First-principles data

| crystal | case | theory | remark | quadrupole coupling C_Q of ⁷¹Ga [MHz] | field-gradient asymmetry η |
|---|---|---|---|---|---|
| amorphous InGaZnO<sub>4</sub> (a-InGaZnO<sub>4</sub>) | Ga atom (neighbours O at 1.88, 1.92, 1.97 and 2.05 Å; H at 1.63 Å; nearest metal Zn at 2.97 Å; 1.63 Å from the defect) at an O vacancy holding one H (charge -1; as H on metal; the missing O was bonded to 2 Ga and 1 Zn; nearest metals In at 2.0 Å, In at 2.1 Å, In at 2.4 Å, Ga at 2.8 Å and Ga at 3.5 Å) | LAK on r2SCAN geometries | such values missed their lab check; a learned potential made the glass; it may ionize in a larger cell; metals trap two of the electrons, and in HSE06 such forms are almost never as stable as charge +1 | -25.9 | 0.30 |